Computed values

## Ti3CuAl2 [P3m1]
DFT (r2SCAN) results
resistivity times mean free path, ρλ (along c): 48.20 10⁻¹⁶ Ω m²

## ordered Ga2.5Al0.5P2Bi [Pmm2]
PBEsol+D3(BJ) results
remark: doubtful: it includes the strain energy of another functional's geometry
formation energy: -0.14 eV per atom

## Ca2ZnNi2 [Immm], (100) in-plane biaxial strain of +1.6%, no out-of-plane cell relaxation
HSEsol results
remark: without LO-TO splitting
highest zone-center phonon frequency: 209 cm⁻¹

## BAl4As4Sb [I-4m2], +4.5% shear strain between [100] and [001]
DD-PBE0 results
computed smallest direct gap: 0.898 eV

## ordered Ta0.5Nb0.5Co3 [Fm-3m], +2% (110) biaxial strain
r²SCAN+rVV10 results
density of states within about 0.2 eV of the Fermi level: 0.740 states/eV per atom
energy relative to the unstrained cell: 15.69 meV/atom
mean in-plane stress, positive in tension: 10.39 GPa

## diamond cubic Si [Fd-3m]
DFT (PBEsol) results
remark: without LO-TO splitting
highest zone-center phonon frequency: 508 cm⁻¹
experiment: highest zone-centre phonon 523 cm⁻¹ (298 K, Raman scattering)

## zinc blende GaN, +2% (110) biaxial strain
hybrid DFT (HSE06) results
computed band gap: 2.65 eV
experiment: unstrained GaN (zincblende, F-43m): band gap 3.3 eV (0 K, direct)

## ordered BaPdTe0.75Se0.25 [Imm2]
GAM results
density of states within about 0.4 eV of the Fermi level: 0.062 states/eV per atom
energy of mixing from BaPdTe and BaPdSe in the P63/mmc structure: 4.389 meV/atom